Simulation summary

At the r2SCAN level, Sn5W8O22 in P63/m shows a net spin moment of 0.00 μB per atom.
According to G0W0@r2SCAN, thiospinel Ni2CoS4 in Fd-3m has a hot-electron lifetime at 2 eV (G0W0) of 2.5 fs, a G₀W₀ IMFP for 2 eV electrons of 0.5 nm, a G₀W₀ IMFP for 5 eV electrons of 1.71 nm, a G0W0 hole lifetime at 2 eV of 4.4 fs and a hole λ_inel (2 eV, G₀W₀) of 0.4 nm.